With r2SCAN with semicore states, we obtain for a Ga atom (bonded to 4 O at 1.83 to 1.91 Å) (the higher in coupling of 2 such) in InGaZnO4 quenched into the amorphous state at 270 K ps⁻¹ (non-defective cell, melt-quench realization 7) (remark: such values missed their lab check; a learned potential made the glass) a ⁷¹Ga quadrupolar coupling constant C_Q of 22.0 MHz.
With RPBE, we obtain for a 5-atom Mo cluster on bare C54-TiSi2(001) (unreacted with the surface) (remark: the same calculation in r2SCAN+rVV10 missed its lab check; rests on an intact structure that is metastable against reacting with the surface; the thin slab distorts; the surface is metastable, as it has a lower form) an energy of the heaped or upright form less the flat-lying form of -0.39 eV.
With r2SCAN+rVV10, we obtain for a C atom (in C10H10Hf; bonded to H and 2 C, and to 2 W of the surface; one of 2 alike) of reacted HfCp2Me2 (split into C10H10Hf (on W) and 2 × CH3 (on W)) on bare (110)-oriented tungsten surface (0.88 nm⁻² coverage) (remark: other products may be lower) a carbon–hydrogen bond length of 1.16 Å, a min. C-C bond distance of 1.47 Å, a maximum C–C bond length of 1.49 Å, a shortest C–W bond length to the surface of 2.32 Å, a longest C–W(surf) bond length of 2.40 Å and a height along the surface normal, measured from the adsorbate-free slab's topmost heavy atom of 2.0 Å.
Calculations on interstitial H in amorphous In-Ga-Zn-O with an In:Ga:Zn atomic ratio of 2:1:3 with HSE06 + transition-state theory with r2SCAN prefactors (remark: a learned potential made the glass; the activation energy is too high, to judge by measurements) yield a standard deviation among samples of the activation energy of the defect diffusivity D, charge +1, 100 to 400 °C of 0.13 eV.
With rev-vdW-DF2, we obtain for the reaction cyclo[CH(O)CHCHCHCH]* + O* → cyclo[CCH(O)CHCHCH]* + OH* on Rh(211) a r(C···H) of the scissile bond in the transition structure of 1.45 Å, a H–O distance in the transition state, forming bond of 1.25 Å, a rigid-slab imaginary frequency at the first-order saddle point, given as a positive number of 1622 1/cm, a net atomic Bader charges summed over the adsorbate in the transition state of -1.26 e and a zero-point vibrational energy correction to the forward reaction barrier of -0.20 eV.
With LAK on r2SCAN geometries, we obtain for an In atom (bonded to 4 O and 1 H; to 5 O without the defect; 1.86 Å from the defect) at an O vacancy holding two H (charge +2; as one H on metal and a hydroxyl; the missing O was bonded to 2 In and 2 Zn; nearest metals In at 2.0 Å, Zn at 2.1 Å, In at 2.7 Å, Zn at 3.3 Å and Zn at 3.4 Å) in a-InZnO (In:Zn = 2:1) (remark: such values missed their lab check, which had only other elements; a learned potential made the glass) a ¹¹⁵In quadrupole coupling C_Q (eQV_zz/h) of 250 MHz.
Calculations on gaseous GeOCl (name: chlorooxogermanium) with binary-encounter-Bethe (BEB) theory on Hartree-Fock orbitals with an ωB97M-V threshold (remark: not checked against measurements; its ionization threshold is unsure) yield a total electron-impact ionization cross section at 12 eV of 0.209 Å², a total electron-impact ionization cross section at 15 eV of 0.934 Å², a total electron-impact ionization cross section at 20 eV of 2.60 Å², a total electron-impact ionization cross section at 30 eV of 4.92 Å², a total electron-impact ionization cross section at 50 eV of 6.79 Å² and a total electron-impact ionization cross section at 70 eV of 7.17 Å².
Calculations on the reaction SiH(NMe2)3 → SiH(NMe2)2* + NMe2* (dissociative adsorption) on bare TiN(100) facet (lateral cell area of 1.16 nm²) with r2SCAN+rVV10 (remark: its electronic state is in doubt) yield a ZPE correction to the activation barrier, relative to the adsorbed state of -0.01 eV, a ZPE contribution to the saddle-point energy relative to the separated reactants of -0.03 eV, a ZPE correction to the adsorption energy of the unreacted adsorbed state of -0.02 eV and a ZPE contribution to the overall reaction energy, from the separated reactants to the product of -0.01 eV.
Calculations on the gas-phase dissociative ionization e⁻ + Sn(OEt) → Sn + OEt⁺ (rearranged) + 2 e⁻ with ωB97M-V//ωB97X-D3(BJ) (remark: not checked against measurements; an atom's spin-orbit lowering may be too small) yield a thermochemical threshold at 0 K of 9.35 eV.
Calculations on F on O's site in amorphous Ga2O3 (at an O site originally bonded to Ga at 1.90 Å, Ga at 1.90 Å, Ga at 1.98 Å, Fermi level at the conduction band minimum, against ½F2 and ½O2) with HSE06 (relaxed in HSE06) (remark: a learned potential made the glass; not checked against measurements; one site in one model) yield an E_f (q = +1) of 0.35 eV and an E_f (q = -1) of 0.23 eV.
Calculations on the first transition state in the aqueous cleavage of the B-O bond of B(OH)2-OPO(OH)2 (a cluster model of borophosphosilicate glass) by HF2⁻ (3 further explicit waters, etchant at 1 mol/L, associative path; at this point: B-F forms and H transfer) with ωB97M-V/SMD//B3LYP-D4 yield a Wiberg bond index of the B–O bond to the leaving group of 0.84, a partial charge on the central B from IAO population analysis of 0.94 e, a leaving O atom charge (IAO) of -0.85 e and a Wiberg bond order (WBO) of the forming boron–fluorine bond of 0.23.
Calculations on an intermediate of the gas-phase ligand exchange HfF4 + Al(CH3)3 → Hf(CH3)F3 + Al(CH3)2F (singlet, with both the old and the new bonds) with PW6B95-D3(BJ)//ωB97X-D3(BJ) (remark: not checked against measurements) yield an enthalpy relative to the separated reactants at 298 K of -93.8 kJ mol⁻¹.
With PBEsol + defect scattering theory, we obtain for aluminum-site chlorine in cubic ruthenium aluminide (Pm-3m) (remark: not checked against measurements) a residual resistivity per atomic percent in the dilute limit of 3.03 μΩ cm per at.%.
With scalar-relativistic r2SCAN, we obtain for the chlorine–ruthenium neutral-atom pair in isolation (spin-polarized (unrestricted), lowest state found) a ⟨S^2⟩ at 1.2 Å separation of 3.76, a ⟨S^2⟩ at 1.3 Å separation of 3.76, a ⟨S^2⟩ at 1.4 Å separation of 3.76, a ⟨S^2⟩ at 1.5 Å separation of 3.77, a ⟨S^2⟩ at 1.6 Å separation of 3.77 and a ⟨S^2⟩ at 1.8 Å separation of 3.77.
With r2SCAN+rVV10, we obtain for HfCl4 adsorbed on a full inhibitor layer of 3-hexyne (bound by hexyne → C6H9* + ½ H2; 3.4 per nm²), less one molecule per cell, on bare Co(0001) (1.47 nm² cell) (remark: not checked against measurements) a molecular adsorption energy (negative if bound) of -0.66 eV.
With harmonic transition-state theory on rev-vdW-DF2, we obtain for the reaction step from RuCl(CO)3* and AlH3Cl* to RuHCl(CO)3* and AlH2Cl* on the Ru(0001) facet (remark: this method missed its lab check on barriers; a ligand is bound by another atom than usual; only an estimate, as no saddle converged) a log10 of the reverse rate constant in s⁻¹ at 300 °C, per site at unit coverages of 8.2.
With PBEsol on rescaled r2SCAN geometries, we obtain for a free-standing 1.77 nm thick (001) film of tetragonal niobium arsenide (I4_1md) (asymmetric slab of 12 atomic layers, ordered O adlayer (8.3 atoms/nm²) on the Nb-terminated top surface, 300 K, transport along the higher-conductivity in-plane <100> direction) (remark: not checked against measurements) a ballistic conductance per width G/W at -0.2 eV relative to the Fermi level of 7.39 G₀/nm, a ballistic conductance per width G/W at -0.1 eV relative to the Fermi level of 6.99 G₀/nm, a ballistic conductance per width G/W at +0.1 eV relative to the Fermi level of 5.22 G₀/nm and a ballistic conductance per width G/W at +0.2 eV relative to the Fermi level of 5.49 G₀/nm.
Calculations on a ligand-exchange intermediate for RhCl(CO)2(g) + AlH3(g) → RhH(CO)2(g) + AlH2Cl(g) (spin multiplicity 1, containing both the breaking and the forming bonds) with ωB97X-D3(BJ) yield a ΔS with respect to the free reactants at 298 K and 1 bar of -154.3 J/(mol K), a Rh–Al distance for the extra bond between the two reactants of 2.73 Å, a Mayer bond index of the additional Rh–Al bond joining the two reactants of 0.26 and a Hirshfeld charge of the first reactant fragment of 0.09 e.
With r²SCAN, we obtain for an O atom (bonded to 1 Ga and 3 Zn; 3.11 Å from the defect) at an O vacancy holding one H (charge +1; as H on metal; the missing O was bonded to 1 In, 1 Ga and 2 Zn; nearest metals Zn at 1.9 Å, Zn at 2.0 Å, Ga at 2.9 Å, Ga at 3.0 Å and In at 3.7 Å) in amorphous In-Ga-Zn oxide (In:Ga:Zn = 4:2:3) (remark: not checked against measurements; a learned potential made the glass; includes a lasting rearrangement of the glass; without the cell's charged background, about 0.2 eV higher per unit of positive charge; with the core hole its sign may differ) an initial-state contribution to the O 1s binding energy shift from the average over O atoms in the defect-free film of 0.44 eV and a defect-induced initial-state shift in the O 1s binding energy of the same atom of -0.03 eV.
Calculations on an O vacancy near the interface of amorphous HfO2 on amorphous In3GaZn2O8 (6.0 Å into the amorphous HfO2 from interface 2, total charge +1, reaction: H in the O vacancy → the vacancy + H on a nearby anion) with r²SCAN (remark: one path at one site in one model; may include a change elsewhere in the stack; a lower spin state wasn't relaxed; only H's modes are counted; not checked against measurements) yield a ZPE correction to Ea,fwd with ordinary hydrogen (protium) of -0.047 eV, a zero-point vibrational energy (ZPVE) correction to the forward barrier height, deuterium case of -0.033 eV, a ZPVE correction to the reverse reaction barrier with H of -0.149 eV, a ΔZPE of the reverse barrier with deuterium of -0.106 eV, a zero-point energy correction to the reaction energy, with hydrogen of 0.102 eV and a difference in zero-point energy between products and reactants, with deuterium of 0.072 eV.
With PBE0-D3(BJ)//ωB97X-D3(BJ), we obtain for gas-phase negative ion formation via e⁻ + CHFCl2 → CHCl2 + F⁻ (remark: not checked against measurements) a thermochemical threshold at 0 K of 1.26 eV.
With LDA, we obtain for cerium-doped HfO2 in the polar Pca2_1 phase, Ce on 6.25% of cation sites ((001) film with εxx = εyy = 0% in the film plane, one quasirandom Hf30Ce2O64 supercell, monodomain, index 1 for the long axis, index 3 for the polarization direction relative to fluorite) (remark: not checked against measurements) a piezoelectric coefficient e33 of -1.55 C/m2, a piezoelectric coefficient e31 of -1.22 C/m2, a piezoelectric coefficient e32 of -1.37 C/m2, a piezoelectric coefficient e15 of -0.12 C/m2 and a piezoelectric coefficient e24 of 0.72 C/m2.
Calculations on the gas-phase dissociative electron attachment e⁻ + GaMe(OMe)2 → GaMe(OMe)⁻ + OCH3 with r2SCAN-D4//ωB97X-D3(BJ) (remark: not checked against measurements) yield a thermochemical threshold at 0 K of 2.26 eV.
Calculations on a vacuum-separated Hf0.5Zr0.5O2 (011) slab containing 6 cation planes and constructed from the non-centrosymmetric orthorhombic structure (space group Pca2_1) (polar axis: c, ordering: alternate Hf and Zr planes, adsorbates per 37 Å²: 1 OH⁻ on positive face, 1 H⁺ on negative face) with one-shot HSE06 on r2SCAN+rVV10 orbitals and geometries (remark: not checked against measurements; sensitive to the arrangement of H) yield an ionization energy shift with respect to the bare film (referenced to the bulk band edge, average of both faces) of -0.15 eV.